When the aqueous cleavage of the In-As bond of In(OH)2(H2O)-AsH2 (a cluster model of InAs) by water (4 further explicit waters, in pure water, hydrolysis) is calculated with ωB97M-V/SMD//B3LYP-D4 (remark: this method missed its lab check; the change with temperature is unreliable; the metal has fewer neighbors than in many solids, so may react far more easily than its film; the metal may hold too few waters; ωB97M-V's barriers on metals are below measured ones), the free energy of activation ΔG$_{act}$ (80 °C, max. rise from reactants or any prior minimum) is 105.5 kJ mol⁻¹, the decadic logarithm of the Eyring–Polanyi rate per bond in s⁻¹ at 80 °C in neat water is -2.7, the free energy of activation ΔG$_{act}$ (160 °C, max. rise from reactants or any prior minimum) is 122.8 kJ mol⁻¹ and the decadic logarithm of the Eyring–Polanyi rate per bond in s⁻¹ at 160 °C in neat water is -1.9.
We ran ωB97M-V/SMD//B3LYP-D4 on Ge–H bond oxidation in Ge(GeH$_3$)$_3$-H (germanium cluster model) by aqueous H$_2$SO$_5$ (3 extra waters included explicitly, relative to the preassociated etchant at 1 M, single-step oxidation path) (remark: this method missed its lab check; the change with temperature is unreliable; B3LYP-D4 and ωB97M-V disagree, so the saddle may be misplaced; probably too high, as this functional overestimates saddles with a long O-O bond; ωB97M-V's barriers for Ge and SiGe are far above those from measured etch rates) and found that its free energy of activation ΔG$_{act}$ (80 °C, max. rise from reactants or any prior minimum) is 124.6 kJ mol⁻¹, its log10(k$_{Eyring}$/s⁻¹) per bond at 80 °C with 1 mol/L pre-associated etchant is -5.6, its free energy of activation ΔG$_{act}$ (130 °C, max. rise from reactants or any prior minimum) is 133.3 kJ mol⁻¹ and its log10(k$_{Eyring}$/s⁻¹) per bond at 130 °C with 1 mol/L pre-associated etchant is -4.3.
When the wet chemical oxidation of the Si-Si bond of Si(SiH$_3$)$_2$(OH)-SiH$_3$ (Si cluster model) with aqueous H$_2$O$_2$ (4 extra explicit H2O, [etchant] = 1 M, multistep oxidation pathway) is calculated with ωB97M-V/SMD//B3LYP-D4 (remark: this method missed its lab check; the change with temperature is unreliable), the free energy of activation ΔG$_{act}$ (80 °C, max. rise from reactants or any prior minimum) is 103.4 kJ mol⁻¹ and the base-10 logarithm of the per-bond Eyring rate in s⁻¹ at 80 °C and an etchant concentration of 1 mol L⁻¹ is -2.4.
We ran ωB97M-V/SMD//B3LYP-D4 on the cleavage of the In–N bond by H$_3$PO$_4$ in water for the InCl$_2$(H$_2$O)-NHIn(OH)$_2$(H$_2$O) cluster model of InN (plus 3 explicit H2O, etchant conc. 1 M, route beginning with attachment of the incoming group to the metal) (remark: this method missed its lab check; the change with temperature is unreliable; the metal has fewer neighbors than in many solids, so may react far more easily than its film; the metal may hold too few waters; ωB97M-V's barriers on metals are below measured ones; forms with a further bridge, which can be much lower, were left out) and found that its free energy of activation ΔG$_{act}$ (80 °C, max. rise from reactants or any prior minimum) is 71.9 kJ mol⁻¹, its base-10 logarithm of the per-bond Eyring rate in s⁻¹ at 80 °C and an etchant concentration of 1 mol L⁻¹ is 2.2, its free energy of activation ΔG$_{act}$ (160 °C, max. rise from reactants or any prior minimum) is 72.2 kJ mol⁻¹ and its base-10 logarithm of the per-bond Eyring rate in s⁻¹ at 160 °C and an etchant concentration of 1 mol L⁻¹ is 4.3.
We ran ωB97M-V/SMD//B3LYP-D4 on the aqueous cleavage of the Si-N bond of SiF2-NH in the ring SiF2NH(SiH2NH) (a cluster model of silicon nitride) by water (3 further explicit waters, in pure water, associative path) (remark: this method missed its lab check; the change with temperature is unreliable; ωB97M-V's Si-N barriers are far below those from measured etch rates) and found that its free energy of activation ΔG$_{act}$ (80 °C, max. rise from reactants or any prior minimum) is 37.2 kJ mol⁻¹, its decadic logarithm of the Eyring–Polanyi rate per bond in s⁻¹ at 80 °C in neat water is 7.4, its free energy of activation ΔG$_{act}$ (160 °C, max. rise from reactants or any prior minimum) is 51.5 kJ mol⁻¹ and its decadic logarithm of the Eyring–Polanyi rate per bond in s⁻¹ at 160 °C in neat water is 6.7.
We ran ωB97M-V/SMD//B3LYP-D4 on the aqueous cleavage of the Si-O bond of Si(C(CH3)3)(CH3)2-OSiH3 (a cluster model of a silylated oxide or low-k film) by OH⁻ (3 further explicit waters, etchant at 1 mol/L, associative path) (remark: this method missed its lab check; the change with temperature is unreliable) and found that its free energy of activation ΔG$_{act}$ (80 °C, max. rise from reactants or any prior minimum) is 98.1 kJ mol⁻¹ and its base-10 logarithm of the per-bond Eyring rate in s⁻¹ at 80 °C and an etchant concentration of 1 mol L⁻¹ is -1.6.
When Si-H bond breaking of SiH(GeH$_3$)$_2$-H, modeling SiGe, by water with the help of NH$_3$ in aqueous medium (3 extra explicit H2O, [etchant] = 1 M, associative pathway) is calculated with ωB97M-V/SMD//B3LYP-D4 (remark: this method missed its lab check; the change with temperature is unreliable; rough, as its top isn't a saddle), the free energy of activation ΔG$_{act}$ (80 °C, max. rise from reactants or any prior minimum) is 113.7 kJ mol⁻¹ and the base-10 logarithm of the per-bond Eyring rate in s⁻¹ at 80 °C and an etchant concentration of 1 mol L⁻¹ is -4.0.
We ran ωB97M-V/SMD//B3LYP-D4 on cleavage of the Si–C bond of Si(OSiH$_3$)(OH)$_2$–CH$_3$, a molecular model of a low-κ organosilicate dielectric, by a pair of HF molecules in water (extra explicit H2O: 3, etchant: 1 mol/L, preassociated, mechanism: associative) (remark: this method missed its lab check; the change with temperature is unreliable) and found that its free energy of activation ΔG$_{act}$ (80 °C, max. rise from reactants or any prior minimum) is 183.1 kJ mol⁻¹ and its log10(k$_{Eyring}$/s⁻¹) per bond at 80 °C with 1 mol/L pre-associated etchant is -14.2.
When the cleavage of the Si–O bond by aqueous F⁻ in the Si(OSiH$_3$)F$_2$-OSiH$_3$ cluster model of SiO$_2$ (2 extra explicit H2O, [etchant] = 1 M, associative pathway) is calculated with ωB97M-V/SMD//B3LYP-D4 (remark: this method missed its lab check; the change with temperature is unreliable), the free energy of activation ΔG$_{act}$ (80 °C, max. rise from reactants or any prior minimum) is 67.9 kJ mol⁻¹ and the base-10 logarithm of the per-bond Eyring rate in s⁻¹ at 80 °C and an etchant concentration of 1 mol L⁻¹ is 2.8.
We ran ωB97M-V/SMD//B3LYP-D4 on the aqueous cleavage of the Si-P bond of SiH2(OH)-PH2 (a cluster model of phosphorus-doped silicon) by OH⁻ with N(CH3)4⁺ (extra explicit H2O: 3, etchant: 1 mol/L, preassociated, mechanism: associative) (remark: this method missed its lab check; the change with temperature is unreliable) and found that its free energy of activation ΔG$_{act}$ (80 °C, max. rise from reactants or any prior minimum) is 54.9 kJ mol⁻¹ and its log10(k$_{Eyring}$/s⁻¹) per bond at 80 °C with 1 mol/L pre-associated etchant is 4.7.
When the cleavage of the Si–O bond by aqueous H$_2$F$_3$⁻ in the Si(OSiH$_3$)$_2$(OH)-OH cluster model of SiO$_2$ (3 extra explicit H2O, [etchant] = 1 M, associative pathway) is calculated with ωB97M-V/SMD//B3LYP-D4 (remark: this method missed its lab check; the change with temperature is unreliable), the free energy of activation ΔG$_{act}$ (80 °C, max. rise from reactants or any prior minimum) is 57.4 kJ mol⁻¹ and the base-10 logarithm of the per-bond Eyring rate in s⁻¹ at 80 °C and an etchant concentration of 1 mol L⁻¹ is 4.4.
We ran ωB97M-V/SMD//B3LYP-D4 on the reaction Si(OH)$_3$-OTi(OH)$_3$ + HF (aqueous Si–O cleavage, Ti silicate cluster model) (3 extra explicit H2O, [etchant] = 1 M, associative pathway) (remark: this method missed its lab check; the change with temperature is unreliable; the metal has fewer neighbors than in many solids, so may react far more easily than its film; the metal may hold too few waters; forms with a further bridge, which can be much lower, were left out) and found that its free energy of activation ΔG$_{act}$ (80 °C, max. rise from reactants or any prior minimum) is 40.1 kJ mol⁻¹ and its base-10 logarithm of the per-bond Eyring rate in s⁻¹ at 80 °C and an etchant concentration of 1 mol L⁻¹ is 6.9.
We ran ωB97M-V/SMD//B3LYP-D4 on the aqueous cleavage of the Si-H bond of Si(SiH3)3-H (a cluster model of silicon) by water (2 further explicit waters, in pure water, direct path with no adduct) (remark: this method missed its lab check; the change with temperature is unreliable) and found that its free energy of activation ΔG$_{act}$ (80 °C, max. rise from reactants or any prior minimum) is 167.7 kJ mol⁻¹, its decadic logarithm of the Eyring–Polanyi rate per bond in s⁻¹ at 80 °C in neat water is -11.9, its free energy of activation ΔG$_{act}$ (160 °C, max. rise from reactants or any prior minimum) is 182.0 kJ mol⁻¹ and its decadic logarithm of the Eyring–Polanyi rate per bond in s⁻¹ at 160 °C in neat water is -9.0.
We ran ωB97M-V/SMD//B3LYP-D4 on the H$_3$O⁺-promoted hydrolysis of the Si–N bond of the Si3N4 model cluster SiF$_3$-N(SiH$_3$)$_2$ in water (2 extra explicit H2O, [etchant] = 1 M, associative pathway) (remark: this method missed its lab check; the change with temperature is unreliable; ωB97M-V's Si-N barriers are far below those from measured etch rates) and found that its free energy of activation ΔG$_{act}$ (80 °C, max. rise from reactants or any prior minimum) is 85.3 kJ mol⁻¹, its base-10 logarithm of the per-bond Eyring rate in s⁻¹ at 80 °C and an etchant concentration of 1 mol L⁻¹ is 0.3, its free energy of activation ΔG$_{act}$ (160 °C, max. rise from reactants or any prior minimum) is 101.4 kJ mol⁻¹ and its base-10 logarithm of the per-bond Eyring rate in s⁻¹ at 160 °C and an etchant concentration of 1 mol L⁻¹ is 0.7.
When the aqueous cleavage of the Ge-Si bond of Ge(OH)3-SiH3 (a cluster model of SiGe) by acid hydrolysis with H3O⁺ (3 further explicit waters, etchant at 1 mol/L, dissociative path) is calculated with ωB97M-V/SMD//B3LYP-D4 (remark: this method missed its lab check; the change with temperature is unreliable; probably too high, as the hydronium must stay beside the bond; ωB97M-V's barriers for Ge and SiGe are far above those from measured etch rates), the free energy of activation ΔG$_{act}$ (80 °C, max. rise from reactants or any prior minimum) is 243.1 kJ mol⁻¹, the base-10 logarithm of the per-bond Eyring rate in s⁻¹ at 80 °C and an etchant concentration of 1 mol L⁻¹ is -23.1, the free energy of activation ΔG$_{act}$ (160 °C, max. rise from reactants or any prior minimum) is 259.2 kJ mol⁻¹ and the base-10 logarithm of the per-bond Eyring rate in s⁻¹ at 160 °C and an etchant concentration of 1 mol L⁻¹ is -18.3.
We ran ωB97M-V/SMD//B3LYP-D4 on the aqueous cleavage of the Ge-O bond of Ge(OH)-OGeOH (a cluster model of GeO) by acid hydrolysis with H3O⁺ (3 further explicit waters, etchant at 1 mol/L, associative path) (remark: this method missed its lab check; the change with temperature is unreliable) and found that its free energy of activation ΔG$_{act}$ (80 °C, max. rise from reactants or any prior minimum) is 41.4 kJ mol⁻¹, its base-10 logarithm of the per-bond Eyring rate in s⁻¹ at 80 °C and an etchant concentration of 1 mol L⁻¹ is 6.8, its free energy of activation ΔG$_{act}$ (160 °C, max. rise from reactants or any prior minimum) is 58.7 kJ mol⁻¹ and its base-10 logarithm of the per-bond Eyring rate in s⁻¹ at 160 °C and an etchant concentration of 1 mol L⁻¹ is 5.9.
When the aqueous oxidation of the Ge-Ge bond of Ge(OGeH3)3-GeH3 (a cluster model of germanium under its native oxide) by HO2⁻ (3 extra explicit H2O, [etchant] = 1 M, multistep oxidation pathway) is calculated with ωB97M-V/SMD//B3LYP-D4 (remark: this method missed its lab check; the change with temperature is unreliable; probably too high, as this functional overestimates saddles with a long O-O bond; ωB97M-V's barriers for Ge and SiGe are far above those from measured etch rates), the free energy of activation ΔG$_{act}$ (80 °C, max. rise from reactants or any prior minimum) is 87.9 kJ mol⁻¹ and the base-10 logarithm of the per-bond Eyring rate in s⁻¹ at 80 °C and an etchant concentration of 1 mol L⁻¹ is -0.1.
When the aqueous oxidation of the Si-P bond of SiH2(OH)-PH2 (a cluster model of phosphorus-doped silicon) by H2O2 with HF (3 further explicit waters, etchant at 1 mol/L, its parts already together, multistep oxidation) is calculated with ωB97M-V/SMD//B3LYP-D4 (remark: this method missed its lab check; the change with temperature is unreliable), the free energy of activation ΔG$_{act}$ (80 °C, max. rise from reactants or any prior minimum) is 104.6 kJ mol⁻¹ and the log10(k$_{Eyring}$/s⁻¹) per bond at 80 °C with 1 mol/L pre-associated etchant is -2.6.
We ran ωB97M-V/SMD//B3LYP-D4 on the aqueous cleavage of the Si-Si bond of Si(OH)-Si at a corner of a ten-atom cage cut from silicon and capped with H, as on a (111) face (a cluster model of silicon) by F⁻ with NH4⁺ (extra explicit H2O: 3, etchant: 1 mol/L, preassociated, mechanism: associative) (remark: this method missed its lab check; the change with temperature is unreliable) and found that its free energy of activation ΔG$_{act}$ (80 °C, max. rise from reactants or any prior minimum) is 79.2 kJ mol⁻¹ and its log10(k$_{Eyring}$/s⁻¹) per bond at 80 °C with 1 mol/L pre-associated etchant is 1.2.
When the aqueous cleavage of the Si-O bond of Si(OH)-O at a corner of the cube Si8O12, whose other corners bear H (a cluster model of SiO2) by F⁻ (3 extra explicit H2O, [etchant] = 1 M, associative pathway) is calculated with ωB97M-V/SMD//B3LYP-D4 (remark: this method missed its lab check; the change with temperature is unreliable), the free energy of activation ΔG$_{act}$ (80 °C, max. rise from reactants or any prior minimum) is 74.2 kJ mol⁻¹ and the base-10 logarithm of the per-bond Eyring rate in s⁻¹ at 80 °C and an etchant concentration of 1 mol L⁻¹ is 1.9.
We ran ωB97M-V/SMD//B3LYP-D4 on the hydrolytic cleavage of the Si–O bond in aqueous Si(OH)$_3$-OH (1 extra explicit H2O, pure water, associative mechanism) (remark: this method missed its lab check; the change with temperature is unreliable) and found that its free energy of activation ΔG$_{act}$ (80 °C, max. rise from reactants or any prior minimum) is 115.6 kJ mol⁻¹, its decadic logarithm of the Eyring–Polanyi rate per bond in s⁻¹ at 80 °C in neat water is -4.2, its free energy of activation ΔG$_{act}$ (160 °C, max. rise from reactants or any prior minimum) is 128.7 kJ mol⁻¹ and its decadic logarithm of the Eyring–Polanyi rate per bond in s⁻¹ at 160 °C in neat water is -2.6.
When the aqueous cleavage of the Si-Si bond of Si(OH)-Si at a corner of a ten-atom cage cut from silicon and capped with H, as on a (111) face (a cluster model of silicon) by water (helped by NH3) (3 additional explicit water molecules, 1 M etchant, direct pathway without adduct formation) is calculated with ωB97M-V/SMD//B3LYP-D4 (remark: this method missed its lab check; the change with temperature is unreliable), the free energy of activation ΔG$_{act}$ (80 °C, max. rise from reactants or any prior minimum) is 68.7 kJ mol⁻¹ and the base-10 logarithm of the per-bond Eyring rate in s⁻¹ at 80 °C and an etchant concentration of 1 mol L⁻¹ is 2.7.
When the aqueous cleavage of the Si-H bond of SiH2(NH2)-H (a cluster model of hydrogen-rich nitride or polysilazane) by OH⁻ (3 further explicit waters, etchant at 1 mol/L, associative path) is calculated with ωB97M-V/SMD//B3LYP-D4 (remark: this method missed its lab check; the change with temperature is unreliable), the free energy of activation ΔG$_{act}$ (80 °C, max. rise from reactants or any prior minimum) is 54.4 kJ mol⁻¹ and the base-10 logarithm of the per-bond Eyring rate in s⁻¹ at 80 °C and an etchant concentration of 1 mol L⁻¹ is 4.8.
We ran ωB97M-V/SMD//B3LYP-D4 on the B-O bond-breaking reaction in wet etching of borosilicate glass (modeled as a B(OH)$_2$-OSi(OH)$_3$ cluster) by aqueous HF$_2$⁻ (2 extra explicit H2O, [etchant] = 1 M, associative pathway) (remark: this method missed its lab check; the change with temperature is unreliable) and found that its free energy of activation ΔG$_{act}$ (80 °C, max. rise from reactants or any prior minimum) is 56.4 kJ mol⁻¹ and its base-10 logarithm of the per-bond Eyring rate in s⁻¹ at 80 °C and an etchant concentration of 1 mol L⁻¹ is 4.5.